Calculated properties

MoHCp adsorbed on Si-terminated hexagonal MoSi2(10-11) was studied in rev-vdW-DF2, where its minimum bond length from adsorbed-species molybdenum to surface silicon equals 2.52 angstrom, its shortest adsorbate-surface Mo-Mo bond length equals 3.10 angstrom, its d_max(Mo-C) within the adsorbate equals 2.35 angstrom, its max. C-C bond length (adsorbate) equals 1.44 angstrom and its Mo–H bond distance in the adsorbate equals 1.70 angstrom.
MoCl₅ adsorbed on the Si-terminated Mo₃Si(110) surface was studied in rev-vdW-DF2, where its minimum bond length from adsorbed-species molybdenum to surface silicon equals 2.77 angstrom, its shortest adsorbate-surface Mo-Mo bond length equals 2.80 angstrom, its minimum bond length from adsorbed-species chlorine to surface molybdenum equals 2.54 angstrom, its minimum bond length from adsorbed-species chlorine to surface silicon equals 2.24 angstrom and its d_max(Mo-Cl) within the adsorbate equals 2.52 angstrom.